DFT results

formula  space group  case  functional  effective mass of electrons [m_e]
Ge₃Si₅  Amm2, no. 38  (100) plane strained biaxially by -1%  GGA-PBE  0.32